First-principles data

RbTlHg$_2$Sb$_2$ (P-3m1, no. 164); vdW-DF2; Hill-averaged shear modulus G$_H$ 9.14 GPa; modulus of elasticity (Hill average) 23.50 GPa; elastic constant C$_{11}$ 43.01 GPa; elastic constant C$_{12}$ 21.65 GPa; elastic constant C$_{13}$ 10.05 GPa; elastic constant C$_{33}$ 17.47 GPa
CsNaOsO$_4$ (I-4, no. 82); BLYP; Hill-averaged shear modulus G$_H$ 5.96 GPa; modulus of elasticity (Hill average) 15.62 GPa; elastic constant C$_{11}$ 27.06 GPa; elastic constant C$_{12}$ 4.19 GPa; elastic constant C$_{13}$ 9.40 GPa
Co$_2$PtPd$_8$ (C2/m, no. 12); MACE-MPA-0 (machine-learned potential); Hill-averaged shear modulus G$_H$ 62.31 GPa; modulus of elasticity (Hill average) 166.9 GPa; VRH Poisson's ratio 0.340; longitudinal sound speed in the polycrystalline material 4.638 km/s; aggregate shear-wave velocity V$_S$ 2.285 km/s; elastic-constant Debye temperature T$_D$ 311.6 K
Cu$_7$Ni (Fm-3m, no. 225); EAM (force field); Hill-averaged shear modulus G$_H$ 54.38 GPa; modulus of elasticity (Hill average) 144.0 GPa; elastic constant C$_{11}$ 174.8 GPa; elastic constant C$_{12}$ 117.5 GPa; elastic constant C$_{44}$ 83.40 GPa; highest zone-center phonon frequency of the computed cell 286.7 cm-1
Al8As7Sb (I-42m); MACE-MPA-0 (machine-learned potential); Hill-averaged shear modulus G$_H$ 33.19 GPa; modulus of elasticity (Hill average) 87.18 GPa; elastic constant C$_{11}$ 104.3 GPa; elastic constant C$_{12}$ 64.23 GPa; elastic constant C$_{13}$ 64.55 GPa; elastic constant C$_{33}$ 105.9 GPa
Ti$_3$Ru$_2$Mg$_3$ (P-62m, no. 189); MACE-MPA-0 (machine-learned potential); Hill-averaged shear modulus G$_H$ 43.62 GPa; modulus of elasticity (Hill average) 113.7 GPa; elastic constant C$_{11}$ 156.1 GPa; elastic constant C$_{12}$ 72.48 GPa; elastic constant C$_{13}$ 56.56 GPa; elastic constant C$_{33}$ 184.8 GPa
zinc metasilicate (Amm2, no. 38), with the lattice vectors of ZnGeO$_3$; DFT (PBEsol); Hill-averaged shear modulus G$_H$ 38.08 GPa; modulus of elasticity (Hill average) 94.91 GPa; VRH Poisson's ratio 0.246; longitudinal sound speed in the polycrystalline material 5.867 km/s; aggregate shear-wave velocity V$_S$ 3.404 km/s
GdAgGe (P63/mmc); PET-OMat-S (machine-learned potential); Hill-averaged shear modulus G$_H$ 43.33 GPa; modulus of elasticity (Hill average) 108.5 GPa; elastic constant C$_{11}$ 158.6 GPa; elastic constant C$_{12}$ 65.08 GPa; elastic constant C$_{13}$ 41.67 GPa; elastic constant C$_{33}$ 83.90 GPa